Simulation summary

- Ag3RhCl6 [P21/c]: r²SCAN density 4.99 g/cm³, energy above competing phases 14 meV/atom, cohesive energy 2.91 eV/atom
- Ca2SmIr2 [C2/m]: r²SCAN volume 25 Å³/atom